Simulation summary

DFT-PBEsol gives anatase (TiO2) (+4.5% biaxial strain parallel to (110), zero out-of-plane strain) an elastic strain energy of 51.69 meV per atom and an average in-plane stress (tensile positive) of 15.34 GPa. DFT-PBEsol gives A15 Nb3Sn (space group Pm-3n) (under biaxial strain of +1.5% in the (001) plane) (remark: doubtful) an elastic strain energy of 2.602 meV per atom. PET-OMat-S (machine-learned potential) gives BeHgS2 (space group R3m) (uniaxially strained by +3.6% along [0001], zero transverse strain) an elastic strain energy of 12.19 meV per atom and a uniaxial stress σ (positive in tension) of 5.276 GPa. GFN1-xTB (tight binding) predicts that GaAlAs2 (space group P3m1) ([0001] axis strained uniaxially by +2.4%) has an elastic strain energy of 4.371 meV per atom and a uniaxial stress σ (positive in tension) of 2.533 GPa.